Simulation summary

C on Si's site near the interface of SiO2 on the polar faces of 4H-SiC (model 3) (3.2 Å into the 4H-SiC from interface 1, the Si face, (0001), of 4H-SiC against SiO2, at a site bonded to 4 C) was studied in HISS (remark: one site in one model; the same calculation in HSE06 missed its lab check), where its E_t − E_v (+1/0), 4H-SiC equals 0.33 eV and its E_t − E_v (0/-1), 4H-SiC equals 3.28 eV.